Computed values

MgZn₆O₇ (space group Imm2), neutral oxygen vacancy defect (Vac_O) (site 2 of 4), relative to the pure elements, supercell of 28 atoms; optB88-vdW (remark: doubtful: it includes the strain energy of another functional's geometry); E_form 4.9 eV